compound; case; method; remark; isotropic hyperfine parameter for ⁶⁹Ga [MHz]; smallest-magnitude principal component of the ⁶⁹Ga HFC tensor [MHz]; ⁶⁹Ga HFC tensor principal value of intermediate magnitude [MHz]; ⁶⁹Ga hyperfine principal value (largest in magnitude) [MHz]
amorphous Ga2O3 (a-Ga2O3); "Ga atom (neighbours O at 1.80, 1.86 and 1.89 Å; nearest metal Ga at 2.95 Å; 1.78 Å from the defect) with the most spin in its sphere at an O vacancy (charge +1; the missing O was bonded to 3 Ga; nearest metals Ga at 1.8 Å, Ga at 1.8 Å, Ga at 2.8 Å, Ga at 3.1 Å and Ga at 3.6 Å)"; DFT-r2SCAN; "not checked against measurements; a learned potential made the glass; this method's Ga and In couplings were 30 to 70% too small in two measured radicals; the isotropic part lacks core polarization; this form is never the stable one in HSE06"; 1851; 1784; 1787; 1982
amorphous InGaZnO4 (cooled at 270 K/ps); "Ga atom (neighbours O at 1.84, 1.86, 1.87 and 1.97 Å; nearest metal Zn at 2.90 Å; 1.86 Å from the defect) at an O vacancy (charge +1; the missing O was bonded to 2 In, 1 Ga and 1 Zn; nearest metals Ga at 1.9 Å, Zn at 2.0 Å, In at 2.2 Å, In at 2.3 Å and In at 3.7 Å)"; HSE06 on r²SCAN geometries; "not checked against measurements; a learned potential made the glass; it may ionize in a larger cell; this method's Ga and In couplings were 30 to 70% too small in two measured radicals; the isotropic part lacks core polarization; this form is never the stable one in HSE06"; 227; 217; 218; 245
amorphous ternary oxide containing gallium and zinc in a mole ratio of 5 to 1; "Ga atom (neighbours O at 1.79, 1.86 and 1.90 Å; H at 1.59 Å; nearest metal Ga at 3.05 Å; 1.59 Å from the defect) at an O vacancy holding one H (charge 0; as H on metal; the missing O was bonded to 3 Ga; nearest metals Ga at 1.8 Å, Ga at 2.0 Å, Ga at 2.1 Å, Ga at 3.2 Å and Ga at 3.4 Å)"; DFT-r2SCAN; "not checked against measurements; a learned potential made the glass; it may ionize in a larger cell; this method's Ga and In couplings were 30 to 70% too small in two measured radicals; the isotropic part lacks core polarization; this form is never the stable one in HSE06"; 110; 101; 103; 127